[r2SCAN] wurtzite BeO, iron on the beryllium site (Fe_Be): local magnetic moment on the Fe atom in charge state +2, within its PAW sphere = 3.33 μ_B, local magnetic moment on the Fe atom in charge state +1, within its PAW sphere = 4.02 μ_B, local magnetic moment on the Fe atom in charge state 0, within its PAW sphere = 3.50 μ_B, local magnetic moment on the Fe atom in charge state -1, within its PAW sphere = 2.67 μ_B, local magnetic moment on the Fe atom in charge state -2, within its PAW sphere = 2.17 μ_B, local magnetic moment on the Fe atom in charge state -3, within its PAW sphere = 1.34 μ_B